First-principles data

CdMnNi6 (P4/mmm) | SevenNet-l3i5 (machine-learned potential) | Hill shear modulus: 54.65 GPa | E_Hill: 146.3 GPa | elastic constant C11: 195.3 GPa | elastic constant C12: 101.5 GPa | elastic constant C13: 143.1 GPa | elastic constant C33: 217.0 GPa
Ag4SeO5 (I4/m) | PET-OMAD-S (machine-learned potential) | Hill shear modulus: 45.64 GPa | E_Hill: 122.0 GPa | elastic constant C11: 173.2 GPa | elastic constant C12: 81.56 GPa | elastic constant C13: 104.8 GPa | elastic constant C33: 205.7 GPa
Hg3STe2 (P3m1), with the lattice vectors of Cd3STe2 | GAM | Hill shear modulus: 9.84 GPa | E_Hill: 26.97 GPa | elastic constant C11: 46.87 GPa | elastic constant C12: 32.15 GPa | elastic constant C13: 23.20 GPa | elastic constant C33: 63.52 GPa
Au2Ag3 (R-3m) | EAM (force field) | Hill shear modulus: 33.08 GPa | E_Hill: 91.03 GPa | elastic constant C11: 187.1 GPa | elastic constant C12: 106.0 GPa | elastic constant C13: 84.94 GPa | elastic constant C33: 177.2 GPa
BiLi3O4 (I-42m) | PET-OMat-S (machine-learned potential) | Hill shear modulus: 29.52 GPa | E_Hill: 75.00 GPa | elastic constant C11: 76.00 GPa | elastic constant C12: 44.90 GPa | elastic constant C13: 43.61 GPa | elastic constant C33: 73.83 GPa
CdCuLa3Si2Zn2 (Amm2) | PET-MAD-S 1.6 (machine-learned potential) | Hill shear modulus: 21.75 GPa | E_Hill: 58.46 GPa | Poisson's ratio (Voigt–Reuss–Hill average): 0.344 | isotropic aggregate VP: 3.776 km s⁻¹ | transverse sound velocity vt of the polycrystalline aggregate: 1.842 km s⁻¹ | Debye temperature from elastic constants: 218.4 K
Bi2IInS4 (C2/m) | PET-MAD-S 1.6 (machine-learned potential) | Hill shear modulus: 18.69 GPa | E_Hill: 45.90 GPa | Poisson's ratio (Voigt–Reuss–Hill average): 0.228 | isotropic aggregate VP: 2.969 km s⁻¹ | transverse sound velocity vt of the polycrystalline aggregate: 1.762 km s⁻¹ | Debye temperature from elastic constants: 193.2 K
joséite-B (Bi4STe2) | PET-OMat-S+D3(BJ) (machine-learned potential) | Hill shear modulus: 17.88 GPa | E_Hill: 48.07 GPa | elastic constant C11: 79.83 GPa | elastic constant C12: 39.94 GPa | elastic constant C13: 42.58 GPa | elastic constant C33: 58.28 GPa
magnesium antimonate (P-42_1m) | SevenNet-0 (machine-learned potential) | Hill shear modulus: 73.65 GPa | E_Hill: 189.4 GPa | elastic constant C11: 206.4 GPa | elastic constant C12: 124.2 GPa | elastic constant C13: 101.0 GPa | elastic constant C33: 261.4 GPa
Co2Ni5Ru5 (C2/m) | PET-OMat-S (machine-learned potential) | Hill shear modulus: 107.0 GPa | E_Hill: 275.9 GPa | Poisson's ratio (Voigt–Reuss–Hill average): 0.289 | isotropic aggregate VP: 5.849 km s⁻¹ | transverse sound velocity vt of the polycrystalline aggregate: 3.185 km s⁻¹ | Debye temperature from elastic constants: 461.7 K
In9Ir2La (P6/mmm) | MACE-MPA-0 (machine-learned potential) | Hill shear modulus: 18.02 GPa | E_Hill: 49.64 GPa | elastic constant C11: 99.61 GPa | elastic constant C12: 74.89 GPa | elastic constant C13: 51.45 GPa | elastic constant C33: 73.75 GPa
NaRhF6 (R-3) | SevenNet-l3i5 (machine-learned potential) | Hill shear modulus: 7.65 GPa | E_Hill: 18.01 GPa | elastic constant C11: 15.94 GPa | elastic constant C12: -0.55 GPa | elastic constant C13: 9.51 GPa | elastic constant C33: 30.66 GPa
HfZn3AlGa2 (C2/c) | PET-MAD-S 1.6 (machine-learned potential) | Hill shear modulus: 47.65 GPa | E_Hill: 120.6 GPa | highest phonon frequency at q = 0 for the cell used in the calculation: 316.0 cm⁻¹ | E − E(C2/m order, 67% unlike pairs): 0.450 meV/atom | Poisson's ratio (Voigt–Reuss–Hill average): 0.265 | isotropic aggregate VP: 4.548 km s⁻¹
AuCuNi2Sn4 (P312) | PET-OMat-S (machine-learned potential) | Hill shear modulus: 34.17 GPa | E_Hill: 91.44 GPa | highest phonon frequency at q = 0 for the cell used in the calculation: 247.3 cm⁻¹ | E − E(P-3m1 ordering): 7.102 meV/atom | Poisson's ratio (Voigt–Reuss–Hill average): 0.338 | isotropic aggregate VP: 3.895 km s⁻¹
As4PY5 (Immm) | PET-MAD-S 1.6 (machine-learned potential) | Hill shear modulus: 54.74 GPa | E_Hill: 133.2 GPa | Poisson's ratio (Voigt–Reuss–Hill average): 0.216 | isotropic aggregate VP: 5.343 km s⁻¹ | transverse sound velocity vt of the polycrystalline aggregate: 3.215 km s⁻¹ | Debye temperature from elastic constants: 365.4 K
Co3Pt8 (C2/m) | SevenNet-l3i5 (machine-learned potential) | Hill shear modulus: 74.09 GPa | E_Hill: 201.0 GPa | Poisson's ratio (Voigt–Reuss–Hill average): 0.357 | isotropic aggregate VP: 4.295 km s⁻¹ | transverse sound velocity vt of the polycrystalline aggregate: 2.027 km s⁻¹ | Debye temperature from elastic constants: 278.2 K
Cu4MgP2 (R-3m) | SevenNet-0 (machine-learned potential) | Hill shear modulus: 15.53 GPa | E_Hill: 44.54 GPa | elastic constant C11: 181.5 GPa | elastic constant C12: 135.7 GPa | elastic constant C13: 73.67 GPa | elastic constant C33: 131.6 GPa
Co4Ge4Nb3 (Immm) | PET-OMat-S (machine-learned potential) | Hill shear modulus: 85.15 GPa | E_Hill: 221.9 GPa | Poisson's ratio (Voigt–Reuss–Hill average): 0.303 | isotropic aggregate VP: 5.911 km s⁻¹ | transverse sound velocity vt of the polycrystalline aggregate: 3.144 km s⁻¹ | Debye temperature from elastic constants: 432.9 K
HfS6Zr2 (P-31m), with the lattice vectors of HfTi2S6 | rev-vdW-DF2 | Hill shear modulus: 38.62 GPa | E_Hill: 96.52 GPa | elastic constant C11: 182.0 GPa | elastic constant C12: 47.94 GPa | elastic constant C13: 21.28 GPa
RbTlP (C2/m) | DFT (r2SCAN) | Hill shear modulus: 17.18 GPa | E_Hill: 42.16 GPa | Poisson's ratio (Voigt–Reuss–Hill average): 0.227 | isotropic aggregate VP: 2.884 km s⁻¹ | transverse sound velocity vt of the polycrystalline aggregate: 1.714 km s⁻¹ | Debye temperature from elastic constants: 181.1 K
Ba5Pt2Sn (I4/mcm) | SevenNet-l3i5 (machine-learned potential) | Hill shear modulus: 10.84 GPa | E_Hill: 28.87 GPa | elastic constant C11: 38.67 GPa | elastic constant C12: 24.68 GPa | elastic constant C13: 22.49 GPa | elastic constant C33: 40.48 GPa
Co2Ag3Ru3 (Amm2) | MACE-MPA-0 (machine-learned potential) (remark: doubtful: it relaxed to a cell whose proportions differ from the given one's by over 8%) | Hill shear modulus: 47.03 GPa | E_Hill: 127.9 GPa | Poisson's ratio (Voigt–Reuss–Hill average): 0.360 | isotropic aggregate VP: 4.496 km s⁻¹ | transverse sound velocity vt of the polycrystalline aggregate: 2.102 km s⁻¹ | Debye temperature from elastic constants: 288.8 K
C2CrHf4Te (P-6m2) | PET-OMat-S (machine-learned potential) | Hill shear modulus: 70.79 GPa | E_Hill: 178.9 GPa | elastic constant C11: 228.6 GPa | elastic constant C12: 69.70 GPa | elastic constant C13: 86.53 GPa | elastic constant C33: 192.8 GPa
As2CoMo (P6_3/mmc) | MACE-MPA-0 (machine-learned potential) | Hill shear modulus: 88.63 GPa | E_Hill: 228.4 GPa | elastic constant C11: 248.0 GPa | elastic constant C12: 116.3 GPa | elastic constant C13: 144.9 GPa | elastic constant C33: 347.6 GPa
BiSbTe (Pnma), with the lattice vectors of BiAsTe | PET-MAD-S 1.6 (machine-learned potential) | Hill shear modulus: 16.36 GPa | E_Hill: 42.83 GPa | Poisson's ratio (Voigt–Reuss–Hill average): 0.309 | isotropic aggregate VP: 2.711 km s⁻¹ | transverse sound velocity vt of the polycrystalline aggregate: 1.426 km s⁻¹ | Debye temperature from elastic constants: 150.3 K
C6Si3Ta2W (P3m1) | PET-OMat-S (machine-learned potential) | Hill shear modulus: 93.34 GPa | E_Hill: 242.9 GPa | elastic constant C11: 347.9 GPa | elastic constant C12: 112.0 GPa | elastic constant C13: 121.3 GPa | elastic constant C33: 440.4 GPa
Ge4STe3 (R3m) | DFT (PBEsol) | Hill shear modulus: 29.57 GPa | E_Hill: 72.84 GPa | elastic constant C11: 93.75 GPa | elastic constant C12: 22.23 GPa | elastic constant C13: 32.94 GPa | elastic constant C33: 53.10 GPa
CdSrPBr (R3m) | PET-OMat-S (machine-learned potential) | Hill shear modulus: 18.87 GPa | E_Hill: 43.09 GPa | elastic constant C11: 68.84 GPa | elastic constant C12: 15.09 GPa | elastic constant C13: 2.24 GPa | elastic constant C33: 26.86 GPa
K2NiF4-type C2S | DFT (r2SCAN) | Hill shear modulus: 112.0 GPa | E_Hill: 276.1 GPa | elastic constant C11: 290.9 GPa | elastic constant C12: 98.84 GPa | elastic constant C13: 113.5 GPa [measured: Ca2SiO4 (phase not stated): Young's modulus = 140 GPa]
GePtSiV (P4mm) | PET-OMat-S (machine-learned potential) | Hill shear modulus: 41.64 GPa | E_Hill: 114.6 GPa | elastic constant C11: 162.5 GPa | elastic constant C12: 152.0 GPa | elastic constant C13: 130.3 GPa | elastic constant C33: 242.3 GPa
Al2Hf5N3 (R-3m) | PET-MAD-S 1.6 (machine-learned potential) | Hill shear modulus: 117.8 GPa | E_Hill: 283.8 GPa | elastic constant C11: 308.1 GPa | elastic constant C12: 72.55 GPa | elastic constant C13: 102.2 GPa | elastic constant C33: 269.5 GPa
C2LiO6Ru (R-3) | DFT (r2SCAN) | Hill shear modulus: 48.61 GPa | E_Hill: 123.3 GPa | elastic constant C11: 210.7 GPa | elastic constant C12: 71.13 GPa | elastic constant C13: 42.89 GPa | elastic constant C33: 112.5 GPa